{"formula": "pristine W(110)", "case": "1,3-dimethylimidazol-2-ylidene adsorbed, surface cell area 1.13 nm²", "xc": "rev-vdW-DF2//r2SCAN+rVV10", "remark": "this method missed its lab check on desorption", "energy of molecular adsorption, with negative values meaning bound [eV]": -3.63}
{"formula": "bare TiN(100)", "case": "reaction [CHO2]* + Ru(tmm)(CO)3 → [CHO2]Ru(tmm)(CO)2* + CO (Ru(tmm)(CO)3 = tricarbonyl(trimethylenemethane)ruthenium) at a full inhibitor layer of HCOOH (bound by HCOOH → CHO2* + ½ H2; 5.6 per nm²), less one molecule per cell,, 1.78 nm² cell, gas at 10 Pa", "xc": "transition-state theory on rev-vdW-DF2//r2SCAN+rVV10", "remark": "not checked against measurements; with estimated vibrations", "log₁₀ of the net reaction rate per surface site (s⁻¹) at 150 °C, side reactions ignored": -15.8, "log₁₀ of the net reaction rate per surface site (s⁻¹) at 250 °C, side reactions ignored": -13.2, "log₁₀ of the net reaction rate per surface site (s⁻¹) at 350 °C, side reactions ignored": -11.4}
{"formula": "OH- and H-passivated Si(100)-2×1 with one of each per dimer, lined up on opposite sides of the dimer row", "case": "reaction O-H* + BCl3 → O-BCl2* + HCl (first ligand exchange), cell area 1.18 nm²", "xc": "r2SCAN+rVV10", "remark": "this method missed its lab check on barriers", "E(TS) − E(adsorbed reactants) [eV]": 0.98, "energy of the transition state with respect to the infinitely separated reactants [eV]": -0.07, "reverse barrier from the adsorbed products [eV]": 0.85, "effective barrier with desorption included (largest climb from any state to a later one along the reaction path) [eV]": 0.98}
{"formula": "electron-impact fragmentation of Al(OH)2 gas into the positive ion Al(OH)⁺ and the negative ion OH⁻", "xc": "B2GP-PLYP-D3(BJ)//ωB97X-D3(BJ)", "remark": "not checked against measurements", "thermochemical threshold Eth(0 K) [eV]": 10.51}
{"formula": "amorphous In-Ga-O with In:Ga = 1:5", "case": "Ga atom (bonded to 4 O; 2.83 Å from the defect) at an O vacancy holding two H (charge 0; as two H on metals; the missing O was bonded to 1 In and 3 Ga; nearest metals Ga at 2.1 Å, Ga at 2.1 Å, In at 2.3 Å, Ga at 2.8 Å and In at 3.5 Å)", "xc": "r²SCAN", "remark": "not checked against measurements; a learned potential made the glass; with the core hole its sign may differ", "initial-state Ga 1s core-level binding energy shift relative to the Ga average in the defect-free film [eV]": 0.51, "Ga 1s BE shift (initial state only, same atom, defective minus pristine) [eV]": 0.02}
{"formula": "gas-phase reaction W(NEtMe)6 → W(NHMe)(NEtMe)5 + C2H4", "xc": "ωB97M(2)//PBE0-D3(BJ)", "remark": "not checked against measurements", "reaction enthalpy change, ΔH_rxn (298 K) [kJ/mol]": 72.6}
{"formula": "single Ta atom on free-standing ML 1T-TiS2 with a top-bottom S vacancy pair at the shortest possible separation", "case": "adatom at its binding site", "xc": "r2SCAN+rVV10", "remark": "this method missed its lab check", "perpendicular distance from the mid-plane of the sheet [Å]": 1.95}
{"formula": "the reaction Ta(CH3O)4* → Ta(CH3O)3* + CH3O* on Al-terminated Al3Ta(110)", "xc": "rev-vdW-DF2", "Ta-O separation at the saddle point for the dissociating bond [Å]": 3.21, "magnitude of the imaginary frequency at the transition state in the rigid-slab approximation [cm⁻¹]": 129, "Bader charge on the adsorbate in the transition state (net) [e]": -1.86, "E_ZPE(TS) − E_ZPE(IS) [eV]": -0.04}
{"formula": "the first intermediate in the aqueous cleavage of the Si-N bond of Si(NHSiH3)2(NH2)-NH2 (a cluster model of silicon nitride) by HF with H3O⁺", "case": "3 further explicit waters, etchant at 1 mol/L, its parts already together, associative path; at this point: adduct", "xc": "B3LYP-D4/C-PCM", "internuclear distance of the scissile Si–N bond to the leaving group [Å]": 1.996, "Si–F distance to the incoming group [Å]": 1.748, "∠(new ligand–central atom–leaving group) [degrees]": 178}
{"formula": "dissociative electron attachment to gas-phase SiFBr yielding Br⁻ and SiF", "xc": "ωB97M-V//ωB97X-D3(BJ)", "remark": "not checked against measurements", "thermochemical threshold Eth(0 K) [eV]": 0.70}
{"formula": "gallium-doped germanium (Fd-3m) with a substitutional dopant concentration of 3.4×10²⁰ cm⁻³ (0.781 at.%)", "case": "neutral dopants on a regular lattice, r2SCAN cell of the dopant-free crystal, SOC off, L valley used for the CBM", "xc": "TASK on r2SCAN geometries", "remark": "the same calculation in HSE06 missed its lab check", "blue shift of the absorption edge [eV]": 0.423, "hole Drude effective mass [mₑ]": 0.251, "plasma energy Ep without background dielectric screening [eV]": 1.37}
{"formula": "amorphous HfO2 surface bearing 6.7 OH groups per nm²", "case": "reaction O-H* + MoCl5 → O-MoCl4* + HCl at a full inhibitor layer of acetylacetone (enol) (bound by Hacac + OH* → C5H7O2* + H2O; 3.3 per nm²), less one molecule per cell,, 1.19 nm² supercell, gas pressure 10 Pa", "xc": "transition-state theory on rev-vdW-DF2//r2SCAN+rVV10", "remark": "not checked against measurements; one patch of a glass that a learned potential made; with estimated vibrations", "Arrhenius activation energy of the reaction from the adsorbed state at 400 °C [eV]": 0.68, "log10(k/s⁻¹) from the adsorbed state at 400 °C": 7.0, "lg(k_rev/s⁻¹), T = 400 °C": 6.7, "log10 of the reactive sticking coefficient at 400 °C": -5.3}
{"formula": "solid Al2O3", "sg": "R-3c", "case": "etch reaction 1/2 Al2O3(s) + 3 HCl(g) + 2 NH3(g) → AlCl3(NH3)2(g) + 1.5 H2O(g)", "xc": "HSE06-D3(BJ)//r2SCAN+rVV10", "remark": "only r2SCAN+rVV10 has a lab check's verdict", "ΔE_overall per atom removed [eV]": -1.08}
{"formula": "Ni4Au2Si7", "sg": "C2/m", "case": "r2SCAN structure, axes b < c < a", "xc": "r²SCAN", "resistivity × mean free path (constant MFP, based on direction-averaged conductivity) [×10⁻¹⁶ Ω m²]": 24.7}
{"formula": "H interstitial near the interface of noncrystalline SiO2 on noncrystalline InGaZnO4 (model 2)", "case": "within amorphous SiO2, 0.9 Å off interface 2, attached to 1 O in charge state q = +1, to 1 Zn in charge state q = -1, electron chemical potential at the VBM of a-InGaZnO4, H2 molecules as reference", "xc": "HISS", "remark": "one site in one model; not checked against measurements", "formation energy of the defect with charge q = 0 [eV]": 2.29, "formation energy of the defect with charge q = -1 [eV]": 4.41}
{"formula": "the gas-phase reaction FeCpMe(CO)2 → FeMe(CO)2 + Cp", "xc": "CCSD(T)//PBE0-D3(BJ)", "remark": "not checked against measurements; a ground state's spin is unsure; a large T1 diagnostic", "bond-breaking enthalpy at 298 K [kJ/mol]": 440.9}
{"formula": "amorphous In-Ga oxide (In:Ga = 1:2)", "case": "Ga atom (bonded to 4 O; 2.94 Å from the defect) at an O vacancy holding one H (charge -1; as H on metal; the missing O was bonded to 4 Ga; nearest metals Ga at 1.7 Å, Ga at 2.0 Å, Ga at 2.2 Å, Ga at 2.2 Å and Ga at 3.3 Å)", "xc": "LAK on r2SCAN geometries", "remark": "such values missed their lab check; a learned potential made the glass; it may ionize in a larger cell; metals trap two of the electrons, and in HSE06 such forms are almost never as stable as charge +1", "C_Q (e²qQ/h) of ⁷¹Ga [MHz]": 7.4}
{"formula": "gaseous Ni(C2H4)(CO)⁻", "case": "doublet, anion of: carbonyl(ethylene)nickel", "xc": "ωB97X-D3(BJ)", "center-to-ligand d_min(Ni–C) [Å]": 1.730, "maximum Ni–C distance (central atom to ligand) [Å]": 1.993, "C-Ni-C2H4 angle [degrees]": 172}
{"formula": "Ba-substituted perovskite SrTiO3 (3 Ba on Sr sites per 4 formula units)", "case": "lowest arrangement found, (111) film at 0% biaxial strain, space group Pm, pseudocubic axes a ≤ b ≤ c, single domain at 0 K and fixed strain", "xc": "LDA", "remark": "the same calculation in r2SCAN+rVV10 missed its lab check; for one orientation of the dopants; the cell is polar, so this may be a frozen ferroelectric's response; omits the quantum motion that keeps real SrTiO3 non-polar", "static relative permittivity εr (lowest principal value)": 77.0, "intermediate principal static dielectric constant": 148, "largest principal static dielectric constant": 184}
{"formula": "breakdown of CCCHCHCC already adsorbed on molybdenum (321) into CHCHCC* and C2*", "xc": "optB88-vdW//rev-vdW-DF2", "remark": "the same calculation in rev-vdW-DF2 missed its lab check", "reaction barrier measured from the adsorbed reactant [eV]": 0.95}
{"formula": "Sn-substituted perovskite CaTiO3 (3 Sn on Ti sites per 8 formula units)", "case": "one SQS supercell relaxed to zero stress, P1 symmetry, apc ≤ bpc ≤ cpc, monodomain, fixed-strain response at T = 0 K", "xc": "PBEsol", "remark": "the same calculation in r2SCAN+rVV10 missed its lab check; the cell is polar, so this may be a frozen ferroelectric's response; r2SCAN+rVV10 overestimates undoped CaTiO3's permittivity", "mean static relative permittivity": 71.4, "a-axis static dielectric constant": 73.1, "static permittivity in the b direction": 107, "static εr along c": 34.3}
{"formula": "GeH(GeH3)(SiH3)-SiH3 + HO2⁻ reaction in aqueous solution (Ge–Si bond oxidation, SiGe cluster model)", "case": "3 extra explicit H2O, [etchant] = 1 M, multistep oxidation, not the lowest path found", "xc": "ωB97M-V/C-PCM//B3LYP-D4", "remark": "this method missed its lab check; ωB97M-V's barriers for Ge and SiGe are far above those from measured etch rates", "effective activation Gibbs energy at 25 °C (maximum rise above the lowest preceding minimum, reactants included) [kJ/mol]": 43.5}
{"formula": "reduced-density amorphous InGaZnO4 (ρ = 5.53 g cm⁻³)", "case": "Zn atom (bonded to 4 O; 3.60 Å from the defect) at an O vacancy (charge +2; the missing O was bonded to 3 In and 1 Ga; nearest metals Ga at 2.1 Å, In at 2.4 Å, In at 2.4 Å, In at 2.6 Å and In at 3.1 Å)", "xc": "LAK on r2SCAN geometries", "remark": "such values missed their lab check; a learned potential made the glass", "zinc-67 quadrupolar coupling C_Q [MHz]": 13.8}
{"formula": "gas-phase reaction Rh(thd)(C2H4)2 → Rh(thd)(C2H4) + C2H4", "case": "thd: 2,2,6,6-tetramethyl-3,5-heptanedionato", "xc": "ωB97M-V//PBE0-D3(BJ)", "remark": "not checked against measurements", "bond-breaking enthalpy at 298 K [kJ/mol]": 164.4, "Gibbs free energy change of the reaction at 298 K and 1 bar [kJ/mol]": 110, "Gibbs free energy change of the reaction at 500 K and 1 bar [kJ/mol]": 73, "Gibbs free energy change of the reaction at 700 K and 1 bar [kJ/mol]": 37}
{"formula": "p(2×2)-O/Ir(111) (0.25 ML, fcc hollow)", "case": "C atom (in C2H5Zn; bonded to 3 H and C) of reacted ZnEt2 (split into C2H5Zn (on Ir) and C2H5 (on Ir)), areal coverage of 0.98 per square nanometer", "xc": "RPBE ΔSCF on r2SCAN+rVV10 geometries", "remark": "not checked against measurements; other products may be lower", "C 1s binding energy plus adsorbate-free surface work function, minus the 1s binding energy of C bonded to 3 H and C in gaseous diethylzinc [eV]": -1.11}
{"formula": "vitreous Si4O5N2", "case": "one CH4 molecule, at the transition state in one cell's bottleneck window, ringed by 6 silicon, 3 nitrogen and 3 oxygen atoms, centered 1.97 Å from the nearest atom of the unperturbed matrix, closest approach 1.89 Å between hydrogen and oxygen", "xc": "r2SCAN+rVV10", "remark": "a learned potential made the glass", "net molecular charge (Bader) [e]": -0.02, "length of the molecule's longest bond [Å]": 1.093, "max. glass-atom displacement [Å]": 0.73, "strain energy E_strain of the host glass [eV]": 0.87}
{"formula": "zinc-blende InAs", "case": "H_{As}, relaxed off-site H, interstitial–vacancy-like configuration, defect charge +2, excluding scattering by free electrons and holes", "xc": "r2SCAN + T-matrix and Boltzmann transport", "remark": "this method missed its lab check on dopants that give free carriers; the defect's scattering is probably a little low; the host's gap nearly or wholly closes in this functional", "lattice thermal conductivity κL (300 K, 1e17 defects/cm³) [W/m·K]": 24.0, "kL (300 K, defect conc. 1e18 cm⁻³) [W/m·K]": 22.7, "phononic thermal conductivity at room temperature with 1 × 10¹⁹ defects per cubic centimetre [W/m·K]": 17.0, "lattice thermal conductivity (LTC) with 1 × 10^20 defects/cm^3 at room temperature [W/m·K]": 8.44, "κph (T = 300 K, n_def = 1 × 10²¹ cm⁻³) [W/m·K]": 3.35}
{"formula": "SiO2(101) surface (α-cristobalite) bearing 4.9 OH/nm² as single silanols", "case": "reaction O-BCl2* + H2O → O-BCl(OH)* + HCl (co-reactant's ligand exchange; following O-H* + BCl3 → O-BCl2* + HCl; the grafted B is bonded to one O of the surface), 1.63 nm² supercell", "xc": "ωB97M-V//r2SCAN+rVV10 with a CCSD(T) cluster correction", "remark": "not checked against measurements", "adsorption energy of the reactant before it reacts (negative values mean binding) [eV]": -0.89, "ΔE_rxn from the separated reactants to the separated products [eV]": -0.51, "energy of the adsorbed products relative to the separated reactants, before desorption [eV]": -0.84, "desorption energy of the gas-phase product [eV]": 0.33}
{"formula": "amorphous InGaZnO_x (In/Ga/Zn molar ratio 1/3/2)", "case": "O atom (bonded to 1 In and 3 Zn; 3.01 Å from the defect) at an O vacancy holding two H (charge 0; as two H on metals; the missing O was bonded to 2 In, 1 Ga and 1 Zn; nearest metals In at 1.6 Å, Ga at 1.8 Å, Zn at 2.7 Å, In at 3.3 Å and Ga at 3.8 Å)", "xc": "r²SCAN", "remark": "not checked against measurements; a learned potential made the glass; the structure isn't a minimum in HSE06; includes a lasting rearrangement of the glass; with the core hole its sign may differ", "initial-state O 1s core-level binding energy shift relative to the O average in the defect-free film [eV]": -0.23, "O 1s BE shift (initial state only, same atom, defective minus pristine) [eV]": 0.26}
{"formula": "dissociative electron ionisation of an isolated TaOI2 molecule into TaOI⁺, atomic iodine and 2 outgoing electrons", "xc": "ωB97M-V//ωB97X-D3(BJ)", "remark": "not checked against measurements", "thermochemical threshold Eth(0 K) [eV]": 11.45}
{"formula": "IrSi", "sg": "Pnma", "case": "random distribution of Si on the Ir sublattice, 6% of Ir sites, equivalent to 3.0 per 100 total lattice sites", "xc": "LDA on PBEsol geometries", "remark": "a cell changed shape, which a film might not allow", "density of states at the Fermi level [states/(eV atom)]": 0.27}
{"formula": "HCO on the (10-15) surface of ruthenium", "xc": "RPBE//rev-vdW-DF2", "remark": "the same calculation in rev-vdW-DF2 missed its lab check", "energy of formation from CH4(g), H2O(g) and H2(g) [eV]": 1.53}